Compound, Symmetry, Case, Theory, Remark, Binding energy (positive if they attract) [eV]
NiSi, Pnma, "Al-N pair (Al on Si's site and N off-centre on a vacant Ni site), MnP type structure, 96-site supercell, 4.27 Å apart, on lattice sites 4.09 Å apart, sharing no host neighbours, N beside 3 Si and 1 Ni", RPBE on rescaled r²SCAN geometries, "not checked against measurements; may include binding to the vacancy beside N; the interaction reaches far, so further shells and periodic images may matter", 0.077